We ran DFT (r2SCAN) on a Ga atom (neighbours O at 1.84, 1.88 and 1.92 Å; H at 1.53 Å; nearest metal In at 2.99 Å; 1.53 Å from the defect) at an O vacancy holding one H (charge -1; as H on metal; the missing O was bonded to 1 In, 1 Ga and 1 Zn; nearest metals In at 2.0 Å, Zn at 2.0 Å, Ga at 2.0 Å, Ga at 3.0 Å and Zn at 3.7 Å) in amorphous InGaZnO4 of low density (4.75 g/cm³) (remark: such values missed their lab check; a learned potential made the glass; it may ionize in a larger cell; metals trap two of the electrons, and in HSE06 such forms are almost never as stable as charge +1) and found that its quadrupole interaction constant C_Q of the ⁷¹Ga nucleus is -30.3 MHz and its η (EFG) is 0.26. We ran r²SCAN with semicore states on a Ga atom (bonded to 4 O at 1.82 to 1.89 Å) (the higher in coupling of 2 such) in amorphous Ga2O3 (quenched sample no. 3, free of defects) (remark: such values missed their lab check; a learned potential made the glass) and found that its quadrupole interaction constant C_Q of the ⁷¹Ga nucleus is 26.0 MHz.